Computed values

Compound & System & Method & Nearest-neighbour C–Mo spacing (minimum) [Å] & Bader-analysis charge state of the carbon solute (negative = electrons gained) [e] & Voronoi atomic volume at the carbon solute [Å3] \\
\hline
interstitial C atom at the 48.9° asymmetric Σ51 grain boundary (1 -4 0)/(-10 -2 7) of bcc Mo & number 90 of 123 candidate sites, most stable first, ranked by a machine-learned force field, solute areal density 0.81 nm⁻² & DFT (r2SCAN) & 1.97 & -1.55 & 9.0 \\